Q: What does r2SCAN+rVV10 give for CO/β-Ga2O3(010) (clean surface) (molecular adsorption, coverage 0.73 nm⁻²) (remark: the surface is metastable, as it has a lower form; a bond of the surface opens)?
A: The d_min(C_ads-Ga_surf) is 2.02 angstrom, the d_min(O_ads-Ga_surf) is 1.94 angstrom, the d_min(C_ads-O_surf) is 1.29 angstrom and the largest change in C–O bond distance upon adsorption is 0.143 angstrom.